Task: estimate the PBEsol result for carbon replacing nitrogen (CN) (site 3 of 7) in YSc5InN7 [Cm] (1 in 28).
Answer: calculated gap between filled and empty levels 0.000 eV

Q: What does r²SCAN+D3(BJ) give for Ga8BiSe7 [Aem2] (far pair)?
A: The calculated gap between filled and empty levels is 0.000 eV.

Task: estimate the vdW-DF3-opt2 result for antimony replacing bismuth (SbBi) in BiTlF6 [R-3] (1 in 4).
Answer: calculated gap between filled and empty levels 1.612 eV

Q: What does DD-r²SCANH give for Pd substituting for Hf in HfS3 [P21/m] (1 in 8)?
A: The calculated gap between filled and empty levels is 1.215 eV.